[a mean-field microkinetic model on rev-vdW-DF2 (worse than guessing on published processes)] thermal-mode ALD Rh on Rh(100) (precursor: Rh(CH₂CHCH₂)₃, co-reactant: H₂O), doses: 10 Pa for 2 s then 100 Pa for 10 s, with 5 s purges (remark: this model missed its lab check; the precursor already loosens a ligand as it lands; the model has no sink for the precursor's carbon, so any that stays limits growth; saturation is unsure, as dense layers rebuild the surface; self-limited growth, with solid C favoured): net Rh gain per ALD cycle at a substrate temperature of 200 °C = 0.22 atoms/nm²